Calculated properties

Calculations on the (110) surface of PtCu4 [I4/mmm] (7.7 Å film) with DFT-PBEsol yield an electronic density of states near the Fermi level (within about 0.2 eV) of 0.406 states/eV per atom. Calculations on a (001)-oriented surface of Pt3Cu4 intermetallic [#139] (12.1 Å thick layer) with HSEsol yield an electronic density of states near the Fermi level (within about 0.2 eV) of 0.352 states/eV per atom. Calculations on a (100)-oriented surface of SrAgZn2In intermetallic [#44] (6.5 Å thick layer) with DFT-HSE06 yield an electronic density of states near the Fermi level (within about 0.2 eV) of 0.422 states/eV per atom. With TM, we obtain for titanium germanide (Ti5Ge) [#65] an electronic density of states near the Fermi level (within about 0.2 eV) of 1.041 states/eV per atom. Calculations on a film with its surfaces parallel to the (100) planes of hafnium rhodium silicide (HfRhSi) (thickness ~13 Å, Ti replacing the outermost Hf atoms) with DFT-r2SCAN yield an electronic density of states near the Fermi level (within about 0.2 eV) of 0.555 states/eV per atom. Calculations on a (11-20)-oriented surface of Hf4C2AsSe [#187] (5.1 Å thick layer) with DFT-r2SCAN yield an electronic density of states near the Fermi level (within about 0.2 eV) of 0.568 states/eV per atom. With DFT (LDA), we obtain for a (010)-oriented surface of CrRh2 intermetallic [#63] (13.7 Å thick layer) an electronic density of states near the Fermi level (within about 0.2 eV) of 1.370 states/eV per atom. Calculations on a (001)-oriented surface of Ta4SiSe8 [#216] (5.2 Å thick layer) with DFT-HSE06 yield an electronic density of states near the Fermi level (within about 0.2 eV) of 0.316 states/eV per atom. Calculations on an ultrathin sheet of Au2SbF8 [#12] (2-layer) with HSE06+D3(BJ) (remark: doubtful: the k-mesh, or the interpolation on it, may be too coarse) yield an electronic density of states near the Fermi level (within about 0.2 eV) of 0.030 states/eV per atom. With DFT-r2SCAN, we obtain for a (100)-oriented surface of CuIn intermetallic [#87] (9.4 Å thick layer) an electronic density of states near the Fermi level (within about 0.2 eV) of 0.454 states/eV per atom. Calculations on Au3Sn2 intermetallic [#43] with DFT-PBEsol yield an electronic density of states near the Fermi level (within about 0.2 eV) of 0.294 states/eV per atom. Calculations on a (100)-oriented surface of lanthanum platinum germanide (LaPtGe3) [#10] (4.2 Å thick layer) with DFT-PBEsol yield an electronic density of states near the Fermi level (within about 0.2 eV) of 0.564 states/eV per atom.